First-principles data

When KH₃Se₂O₈ (No. 14) is calculated with r2SCAN, the mean Bader charge (K) is 0.91 e, the mean Bader charge (H) is 0.66 e, the mean Bader charge (Se) is 2.95 e and the mean Bader charge (O) is -1.10 e.

When Hf₃Rh₂CuGaAl₂ (No. 38) is calculated with r2SCAN, the interband ε2 (3 eV) is 16 and the interband ε2 (5 eV) is 11.

When EuAgBi (P63/mmc) is calculated with r²SCAN+rVV10, the unscreened plasma energy of free electrons is 1.62 eV, the least unscreened plasma energy over polarisations is 1.15 eV, the lowest plasmon is 11.58 eV, the sunlight absorbed by an opaque piece is 55 %, the daylight through a 10 nm film is 17 % and the width of hyperbolic range is 0.00 eV.

We ran r2SCAN on Hf₃Cu₂Zn₄ (No. 12) and found that its absorption of a small sphere in water (400 to 700 nm) is 19 μm²/μm³ and its absorption of a small sphere in water (700 to 1350 nm) is 6.8 μm²/μm³.

When CoPd₂Se₄ (No. 74) is calculated with r2SCAN, the theoretical band gap is 0.00 eV.

When ErPdSn (No. 62) is calculated with r2SCAN (remark: 4f levels left out), the theoretical band gap is 0.00 eV.

We ran r²SCAN+rVV10 shifted to the HSE06 gap on KLuTe₂ (No. 194) and found that its theoretical onset above band gap is 1.02 eV, its onset of direct absorption at 10 per μm is 3.19 eV, its direct absorption at 589 nm is 0.00 per μm and its efficiency of an ideal solar cell 0.5 μm thick by direct absorption is 2.6 %.

We ran r2SCAN on NiRhPtGe (No. 69) and found that its site moments (Ni) is 0.58 μB, its site moments (Rh) is 0.33 μB and its site moments (Pt) is 0.11 μB.

When Rb₃CuHg₂Cl₈ (No. 164) is calculated with r²SCAN+rVV10, the electron density of states mass is 0.44 m_e, the effective density of conduction states at 300 K is 7.3e+18 per cm³, the distance to the next conduction band is 0.98 eV, the hole mass is 2.7 m_e, the hole density of states mass is 12 m_e and the effective density of valence states at 300 K is 1.1e+21 per cm³.

We ran r2SCAN on NaAu2F7 (C2/c) and found that its distance to the next valence band is 0.00 eV.

We ran r2SCAN on Sr₃Ir₄Si₄ (No. 217) and found that its electrons per atom (filled shells, Ir 5d) is 8.2, its band centre from the Fermi level (filled shells, Ir 5d) is -3.10 eV, its electrons per atom (filled shells, Si 3p) is 3.0 and its band centre from the Fermi level (filled shells, Si 3p) is -3.42 eV.

When SnNb₄Se₈ (No. 12) is calculated with r²SCAN+rVV10, the interband ε2 (0.5 eV) is 8.0, the interband ε2 (0.75 eV) is 6.4, the interband ε2 (1 eV) is 3.4, the interband ε2 (1.25 eV) is 4.4, the interband ε2 (1.5 eV) is 5.5 and the interband ε2 (2 eV) is 7.1.